HSE06 gives TiCu2 [Cmcm] (-0.75% uniaxial strain along [001]) an E_strained − E_unstrained of 0.555 meV atom⁻¹ and a σ (uniaxial, tension positive) of -1.716 GPa. r2SCAN gives hexagonal ordered Si0.5Sn0.5 [P63mc] ((0001) in-plane biaxial strain of +1%) an E_strained − E_unstrained of 2.570 meV atom⁻¹ and a ⟨σ_∥⟩ (tension positive) of 1.500 GPa. PET-OMAD-S (machine-learned potential) gives orthorhombic Zr3Ti3C2N4 [Pmm2] (uniaxially strained by +2.4% along [010]) an E_strained − E_unstrained of 8.366 meV atom⁻¹ and a σ (uniaxial, tension positive) of 9.856 GPa. PET-OMat-S (machine-learned potential) gives Fe3B [Pnma] (+1% biaxial strain in the (010) plane) an E_strained − E_unstrained of 1.868 meV atom⁻¹ and a ⟨σ_∥⟩ (tension positive) of 3.049 GPa. PET-OMat-S (machine-learned potential) gives monoclinic Hf2TiPd4P4 [Pm] (ε = -2.25% along [001], all other strain components zero) an E_strained − E_unstrained of 6.752 meV atom⁻¹ and a σ (uniaxial, tension positive) of -6.026 GPa. PBEsol gives Si [Ia-3] (+1.5% uniaxial strain along [110]) an E_strained − E_unstrained of 1.949 meV atom⁻¹ and a σ (uniaxial, tension positive) of 2.310 GPa. TPSS gives zinc-blende indium antimonide ((110) in-plane biaxial strain of -1.6%) an E_strained − E_unstrained of 5.105 meV atom⁻¹ and a ⟨σ_∥⟩ (tension positive) of -1.245 GPa. PET-OMAD-S (machine-learned potential) predicts that D1a WNi4 ((110) in-plane biaxial strain of +1.5%) has an E_strained − E_unstrained of 5.339 meV atom⁻¹ and a ⟨σ_∥⟩ (tension positive) of 5.013 GPa. PET-OMAD-S (machine-learned potential) predicts that cubic BYNO (Ba2YNbO6) [Fm-3m] ((001) in-plane biaxial strain of +2.4%) has an E_strained − E_unstrained of 15.67 meV atom⁻¹ and a ⟨σ_∥⟩ (tension positive) of 6.673 GPa. PBEsol predicts that L12 NbRu3 [Pm-3m] (+1.2% uniaxial strain along [110]) (remark: doubtful) has an E_strained − E_unstrained of 1.832 meV atom⁻¹. MACE-MPA-0 (machine-learned potential) predicts that orthorhombic manganese tetraboride (MnB4) [Pnnm] (uniaxially strained by +1.5% along [001]) has an E_strained − E_unstrained of 1.453 meV atom⁻¹ and a σ (uniaxial, tension positive) of 4.216 GPa. LDA gives orthorhombic antimony selenoiodide (SbSeI) [Pnma] (+2.25% biaxial (001) strain at constant perpendicular cell length) an E_strained − E_unstrained of 5.368 meV atom⁻¹ and a ⟨σ_∥⟩ (tension positive) of 1.267 GPa. Stillinger-Weber (force field) gives Zn3SSeTe [Imm2] (-3% uniaxial strain along [010]) an E_strained − E_unstrained of 7.361 meV atom⁻¹ and a σ (uniaxial, tension positive) of -3.256 GPa. r2SCAN predicts that double perovskite MgLa2GeO6 ((0001) in-plane biaxial strain of -1%) has an E_strained − E_unstrained of 2.995 meV atom⁻¹ and a ⟨σ_∥⟩ (tension positive) of -3.715 GPa. WC predicts that rhombohedral InAlS3 [R3c] ((0001) in-plane biaxial strain of +1%) has an E_strained − E_unstrained of 2.133 meV atom⁻¹ and a ⟨σ_∥⟩ (tension positive) of 1.815 GPa. PBEsol gives NbCr3C4 [Pm-3m] (-2% biaxial strain in the (001) plane) an E_strained − E_unstrained of 13.73 meV atom⁻¹ and a ⟨σ_∥⟩ (tension positive) of -13.35 GPa.